DFT results

## Cu3WSe5 in P-3
r2SCAN+rVV10 results
ΔEf: -0.31 eV/atom

## Li3GeS2 in R-3m
DFT (r2SCAN) results
ΔEf: -1.18 eV/atom

## FeBSe3 in Pmn21
r2SCAN+rVV10 results
ΔEf: -0.10 eV/atom

## gallium(I) oxide in P4/nmm
DFT (r2SCAN) results
ΔEf: -1.02 eV/atom
lab value: Ga2O (phase not stated): formation enthalpy -82 kcal/mol (298 K)

## CsAgCoF6 in P-1
r2SCAN+U results
ΔEf: -2.15 eV/atom

## O3-type sodium chromium disulfide
DFT (r2SCAN) results
ΔEf: -1.27 eV/atom

## aluminum niobium oxide (AlNbO3) in R-3
DFT (r2SCAN) results
ΔEf: -2.90 eV/atom

## In in I4/mmm
DFT (r2SCAN) results
ΔEf: 0.00 eV/atom

## breithauptite (NiSb) in P63/mmc
DFT (r2SCAN) results
ΔEf: -0.26 eV/atom
lab value: formation enthalpy -66.2 kJ/mol (γ)

## Sr5GeP2 in P21/c
DFT (r2SCAN) results
ΔEf: -1.03 eV/atom

## lithium actinium vanadium oxide (Li2AcV2O6) in P4/mmm
DFT (r2SCAN) results
ΔEf: -2.81 eV/atom

## YAl4N5 in R3m
DFT (r2SCAN) results
ΔEf: -1.52 eV/atom

## Bi2CrS4 in P21/m
r2SCAN+rVV10 results
ΔEf: -0.60 eV/atom

## PbFe4PoO9 in Pmc21
DFT (r2SCAN) results
ΔEf: -1.47 eV/atom

## Co3O2(TeO3) in P-1
r2SCAN+U+rVV10 results
ΔEf: -1.16 eV/atom

## Sc2Ti3Co3Pd12 in R-3m
DFT (r2SCAN) results
ΔEf: -0.61 eV/atom

## scandium oxide (Sc3O5) in Pc
DFT (r2SCAN) results
ΔEf: -3.54 eV/atom

## zirconium monoxide in P63/mcm, without spin polarization
DFT (r2SCAN) results
ΔEf: -2.78 eV/atom

## copper bismuth oxide (Cu4Bi2O) in P1
r2SCAN+rVV10 results
ΔEf: -0.27 eV/atom

## ScTi3Sb4 in R-3m
r2SCAN+rVV10 results
ΔEf: -0.71 eV/atom

## LaCuSiTe4 in P-1
r2SCAN+rVV10 results
ΔEf: -0.67 eV/atom

## scandium vanadium germanide (ScV2Ge) in P4/mmm
DFT (r2SCAN) results
ΔEf: -0.47 eV/atom

## iron molybdenum oxide (Fe2MoO6) in Pbcn
r2SCAN+U results
ΔEf: -1.70 eV/atom

## MgGa2GeO6 in P-1
DFT (r2SCAN) results
ΔEf: -2.21 eV/atom